Calculated properties

amorphous InGaZnO4 of low density (5.53 g/cm³), O atom (bonded to 1 In, 1 Ga and 1 Zn; 2.62 Å from the defect) at an O vacancy holding two H (charge 0; as two H on metals; the missing O was bonded to 2 In, 1 Ga and 1 Zn; nearest metals Ga at 1.7 Å, Zn at 2.1 Å, In at 2.5 Å, In at 2.8 Å and Ga at 2.9 Å)
functional: LAK on r²SCAN geometries
remark: such values missed their lab check; a learned potential made the glass
¹⁷O quadrupolar coupling constant C_Q: 4.43 MHz

Rh (rhodium) [#225], vacancy-mediated Al diffusion, on the Rh sublattice, in a pair with one Rh vacancy
functional: PBEsol on r²SCAN geometries
remark: not checked against measurements
migration energy for three-dimensional diffusion: 1.84 eV
highest transition-state energy among the impurity hops, referenced to the ground-state impurity–vacancy complex: 0.78 eV
vacancy–solute binding energy, positive for attraction: 0.08 eV

reaction Al(iPr-amd)Cl* → AlCl* + iPr-amd* on Al-terminated θ-CuAl2(001), iPr-amd: N,N'-diisopropylacetamidinate
functional: r²SCAN+rVV10//rev-vdW-DF2
remark: this method puts whole depositions too far uphill
reaction energy with each species adsorbed separately: 0.33 eV

ZrN [Fm-3m], in shear on (111) along [11-2], other stresses relaxed
functional: RPBE
remark: past the first instability in r2SCAN
Cauchy shear stress at 28% shear strain: 33.3 GPa
Cauchy shear stress at 31.5% shear strain: 34.6 GPa
Cauchy shear stress at 35% shear strain: 35.4 GPa
Cauchy shear stress at 38.5% shear strain: 35.7 GPa
Cauchy shear stress at 42% shear strain: 35.9 GPa
Cauchy shear stress at 45.5% shear strain: 35.7 GPa

hydroxylated monoclinic HfO2(-111), with 2.3 terminal OH and 2.3 bridging OH per nm², after replacing 3.1 OH per nm² by Br, A = 1.31 nm² per surface cell
functional: r²SCAN+rVV10
vacuum potential energy step change from the unmodified surface, relative to the deep-slab potential: 0.74 eV

amorphous mixed oxide of indium, gallium and zinc in the atomic proportions 4:2:3, Ga atom (bonded to 5 O; 2.33 Å from the defect) at interstitial H (charge +1; as a hydroxyl; nearest metals Ga at 2.3 Å, Zn at 2.4 Å, Ga at 2.8 Å, In at 3.1 Å and Zn at 3.2 Å)
functional: LAK on r²SCAN geometries
remark: such values missed their lab check; a learned potential made the glass
quadrupole interaction constant C_Q of the ⁷¹Ga nucleus: -14.3 MHz

gaseous SiMe3(OiPr), name: isopropoxytrimethylsilane
functional: ωB97M-V//ωB97X-D3(BJ)
cation energy change on optimisation from the neutral molecule's geometry: -0.41 eV

hydroxylated monoclinic ZrO2(-111), with 4.5 bridging OH per nm², C atom (in C12H33HfN4; bonded to 2 H, N and C; one of 4 alike) of reacted Hf(NEtMe)4 (turned into C12H33HfN4 (with H from the slab, on O and Zr)), coverage 0.75 per nm²
functional: r²SCAN ΔSCF on r²SCAN+rVV10 geometries
remark: its lab check passed, but had no case like this; other products may be lower
C 1s core ionization energy (relative to the vacuum level of the surface with no adsorbate, calibrated using one experimental peak): 290.36 eV

one F atom replacing one O atom in amorphous In-Zn oxide (In:Zn atomic ratio 1:5), O site with Zn nearest neighbors at 1.95, 1.96, 1.96 and 2.01 Å before doping, EC − EF = 0, energies referred to ½F2 and ½O2
functional: HSE06 (relaxed in HSE06)
remark: a learned potential made the glass; not checked against measurements; one site in one model
formation energy at charge +1: -0.81 eV

LuAu3 [#59], structure optimized with r2SCAN, axes chosen so that b > c > a
functional: r2SCAN
a-axis ρ₀λ figure of merit in the constant-mean-free-path approximation: 13.6 ×10⁻¹⁶ Ω m²
ρλ along the b axis at constant λ: 12.4 ×10⁻¹⁶ Ω m²
ρ₀λ product along c (constant mean free path approximation): 18.2 ×10⁻¹⁶ Ω m²
ρ×λ figure of merit (constant mean free path, from the isotropic average of the conductivity tensor): 14.4 ×10⁻¹⁶ Ω m²

Si(111), with one H on each top Si atom, etch step (*Si)3SiH + HBr(g) → (*Si)2SiHBr + *SiH (HBr breaking the Si-Si back bond), 1.15 nm² cell
functional: transition-state theory on RPBE//r²SCAN+rVV10
remark: r2SCAN+rVV10 missed its lab check on barriers
lg(r/s⁻¹) per free surface site at 25 °C, starting from the gas at a pressure of 1 Torr: -28.7
lg(r/s⁻¹) per free surface site at 250 °C, starting from the gas at a pressure of 1 Torr: -15.0
lg(r/s⁻¹) per free surface site at 600 °C, starting from the gas at a pressure of 1 Torr: -7.6

Nb on Mo(110) in pseudomorphic registry
functional: PBEsol
remark: the same calculation in r2SCAN+rVV10 missed its lab check on wetting; the program warned about an electronic state
Eb(1 ML) = (E_slab + N E_atom − EML/slab)/N: 8.08 eV

gas-phase dissociative electron attachment e⁻ + Hacac → CH3CCHC(O)CH3 + OH⁻, parent molecule: acetylacetone (enol)
functional: PBE0-D3(BJ)//ωB97X-D3(BJ)
remark: not checked against measurements
Eth (thermochemical, 0 K): 3.53 eV

H_i in the interfacial region of SiO2 on Si(111), host a-SiO2, depth from interface 2: 2.0 Å, bonded neighbors: 1 O at q = +1, 1 H at q = -1
functional: HSE06
remark: one site in one model; the defect moves or rebonds away from this site; this method missed its lab check; includes rebonding
vertical charge transition level above the Si VBM (charge 0 → +1): -0.09 eV
relaxation energy after the vertical transition from charge 0 to +1: 0.96 eV
configuration coordinate displacement ΔQ for the +1/0 transition: 5.0 amu^½ Å

Si-O hydrolysis of Si(OH)3-OAl(OH)2(H2O) (Al silicate cluster) aided by H3PO4(aq), associative attack at 1 molar etchant, with 3 more water molecules included explicitly
functional: ωB97M-V/SMD//B3LYP-D4
remark: this method missed its lab check; includes the metal's uptake of water; the metal may hold too few waters; forms with a further bridge, which can be much lower, were left out
electronic energy change from the isolated reactants to intermediate 3 (adduct): -31.5 kJ/mol
electronic energy of TS4 (Si–O bond cleavage) relative to the separated reactants: -26.2 kJ/mol
electronic energy of the post-reactive complex measured from the reactants at infinite separation: -57.2 kJ/mol

hydrogen transfer from adsorbed CHOH to the Si-terminated (10-11) surface of hexagonal MoSi2 to form adsorbed HCO
functional: optB88-vdW//rev-vdW-DF2
remark: not checked against measurements
reaction energy with each species adsorbed separately: -0.90 eV

NiAl [Pm-3m], in uniaxial strain normal to (111), lateral lattice held
functional: r2SCAN
ρv² of the slowest elastic wave at 12% elongation: 19.7 GPa

isolated neutral N–Te atom pair, lowest state found, impact parameter b = 0, vs. Ecm
functional: scalar-relativistic MP2
remark: not checked against measurements
minimum approach distance at an energy of 1 eV: 1.506 angstrom
minimum approach distance at an energy of 3 eV: 1.444 angstrom
minimum approach distance at an energy of 10 eV: 1.318 angstrom
minimum approach distance at an energy of 30 eV: 1.151 angstrom
minimum approach distance at an energy of 100 eV: 0.909 angstrom
minimum approach distance at an energy of 300 eV: 0.672 angstrom

decomposition of CH3NH* into CH3N* and H* over Si/Ti-terminated TiSi2(131) in the C54 phase (lattice constants ordered a < b < c)
functional: optB88-vdW//rev-vdW-DF2
remark: not checked against measurements
reaction energy with each species adsorbed separately: -0.42 eV

isolated neutral Mo–Ru atom pair, lowest unrestricted SCF solution located
functional: scalar-relativistic Hartree-Fock
remark: unlike r2SCAN's
net number of unpaired electrons at 0.4 Å: 4
net number of unpaired electrons at 0.45 Å: 2
net number of unpaired electrons at 0.8 Å: 4
net number of unpaired electrons at 1 Å: 4
net number of unpaired electrons at 1.1 Å: 4

gaseous OsOCl4, name: tetrachlorooxoosmium
functional: ωB97M-V//ωB97X-D3(BJ)
Os 5d weight in the hole orbital created by vertical ionization: 56 %
Cl 3p weight in the hole orbital created by vertical ionization: 43 %
rms radius of the hole orbital for vertical ionization: 1.8 angstrom

gas-phase reaction Ru(EtCp)(dmpd) + Si(OH)4 → Ru(OSi(OH)3)(EtCp) + Hdmpd, second reactant: a molecular model of a silanol, in a model with no Si-H; surface modeled: silica; Hdmpd: 2,4-dimethyl-1,3-pentadiene, dmpd: 2,4-dimethylpentadienyl
functional: transition-state theory with Eckart tunneling on ωB97M-V//ωB97X-D3(BJ)
remark: not checked against measurements; part of the path wasn't followed, so the barrier may be higher
log10 per-collision reaction probability (HPL, 100 °C): -17.6
log10 per-collision reaction probability (HPL, 200 °C): -14.6
log10 per-collision reaction probability (HPL, 300 °C): -13.2
log10 per-collision reaction probability (HPL, 400 °C): -12.3

the reaction BHOH* → BOH* + H* on Mo(321)
functional: rev-vdW-DF2
remark: this method missed its lab check
intrinsic activation energy of the surface step, from the adsorbed reactant: 0.18 eV

bixbyite indium oxide [#206], Mg_In, In site with C2 symmetry, charge state -1, free-carrier scattering neglected, defect concentration 1 × 10²⁰ cm⁻³
functional: r²SCAN + T-matrix and Boltzmann transport
remark: this method missed its lab check on dopants that give free carriers; the defect's scattering is probably a little low
300 K lattice thermal conductivity with phonon MFPs boundary-limited to 20 nm: 3.62 W/mK
300 K lattice thermal conductivity with phonon MFPs boundary-limited to 100 nm: 6.05 W/mK
300 K lattice thermal conductivity with phonon MFPs boundary-limited to 1000 nm: 10.2 W/mK